{"formula": "substitutional N on the O site in amorphous Ga-Zn-O (Ga:Zn = 1:5)", "case": "parent site O, CN = 4: Ga (1.87 Å), Zn (2.02, 2.03, 2.12 Å)", "xc": "HISS", "remark": "a learned potential made the glass; not checked against measurements, and a related check on crystals missed; a single hole may be bound too weakly; one site in one model", "effective correlation energy U [eV]": 0.49}
{"formula": "O₂ as a molecular interstitial in an amorphous oxide with cation composition In:Ga = 1:1", "case": "site bordering a void, geometry at charge 0: spin-triplet O₂, both O atoms without metal bonds", "xc": "HSE06 (relaxed in HSE06)", "remark": "a learned potential made the glass; not checked against measurements, and a related check on crystals missed; one site in one model", "effective correlation energy U [eV]": 0.10}
{"formula": "O_i defect in amorphous In-Zn oxide, cation ratio In:Zn = 5:1", "case": "at a site where it rests at charge 0 as a peroxide ion, with O bonded to In at 2.19 Å, In at 2.26 Å, In at 2.37 Å, and O bonded to In at 2.18 Å, Zn at 2.20 Å, In at 2.23 Å", "xc": "r²SCAN", "remark": "a learned potential made the glass; not checked against measurements, and a related check on crystals missed; a single hole may be bound too weakly; one site in one model; a lower form of another sort isn't counted", "effective correlation energy U [eV]": -0.40}
{"formula": "O_i defect in amorphous In-Ga oxide, cation ratio In:Ga = 3:1", "case": "at a site where it rests at charge 0 as a peroxide ion, with O bonded to In at 2.16 Å, In at 2.25 Å, In at 2.45 Å, and O bonded to Ga at 2.01 Å, In at 2.10 Å", "xc": "DD-PBE0", "remark": "a learned potential made the glass; not checked against measurements, and a related check on crystals missed; a single hole may be bound too weakly; one site in one model; a lower form of another sort isn't counted", "effective correlation energy U [eV]": -1.50}
{"formula": "interstitial hydrogen close to the interface of m-HfO₂(001) with amorphous SiO₂", "case": "5.6 Å beyond interface 2 into m-HfO₂, bonded neighbors 1 O at defect charge +1 and 3 Hf at defect charge -1", "xc": "r²SCAN", "remark": "one site in one model; the H stays a proton, with its electrons on the stack's own atoms; its depth differs with its charge; the same calculation in HSE06 missed its lab check", "effective Hubbard correlation energy U of the defect at charge 0 [eV]": -2.73}
{"formula": "+2 charge state of the peroxide created when holes self-trap in amorphous 4:2:3 In-Ga-Zn oxide", "case": "on atoms within a few Å of an O site at the VBM, initially bonded to Zn (1.90 Å), In (2.04 Å) and In (2.17 Å)", "xc": "HISS", "remark": "a learned potential made the glass; not checked against measurements, and a related check on crystals missed; a single hole may be bound too weakly; one site in one model", "effective correlation energy U [eV]": -0.87}
{"formula": "a Si dangling bond (backed by two Si and one O) near the interface of HfO2 on Si(001)", "case": "0.5 Å into the Si from interface 1, the upper (001) face of Si against HfO2", "xc": "HSE", "remark": "one site in one model; this method failed its lab check", "effective Hubbard correlation energy U of the defect at charge 0 [eV]": 0.73}
{"formula": "H interstitial near the interface of pseudomorphic Al₀.₂₅Ga₀.₇₅N with GaN(0001)", "case": "5.0 Å into the Al0.25Ga0.75N from interface 1, the Ga face, (0001), of GaN against Al0.25Ga0.75N, bonded to 1 Ga + 1 N at charge +1, bonded to 1 Al + 2 Ga at charge -1", "xc": "HISS", "remark": "one site in one model; the same calculation in HSE06 missed its lab check", "effective Hubbard correlation energy U of the defect at charge 0 [eV]": -1.91}